Simulation summary

wurtzite GaN (space group P63mc), Sc on Ga's site next to a vacancy of N, charge +2, spin 1/2, about Cs symmetry, nucleus: Ga with 4 N at 1.93 to 2.00 Å, 5.52 Å from the atom with the most spin, mean of 2 alike / PBEsol on HSE06 geometries / quadrupole coupling eQVzz/h of ⁶⁹Ga: 14.9 MHz / net spin on the atom (in its Voronoi cell): 0.005 electrons
β-Ga2O3 (space group C2/m), iron substitutional on gallium neighboring a lithium substitutional on gallium, charge -2, spin 5/2, on the Ga site with 6 O at a mean 2.00 Å and the Ga site with 6 O at a mean 2.00 Å, about C1 symmetry, nucleus: Ga with 4 O at 1.79 to 1.88 Å, 3.23 Å from the atom with the most spin / HSE06 / quadrupole coupling eQVzz/h of ⁶⁹Ga: -23.3 MHz / field-gradient asymmetry η: 0.58 / net spin on the atom (in its Voronoi cell): 0.012 electrons / net s spin on the atom (in its PAW sphere): 0.004 electrons / net p spin on the atom (in its PAW sphere): 0.007 electrons / net d spin on the atom (in its PAW sphere): 0.004 electrons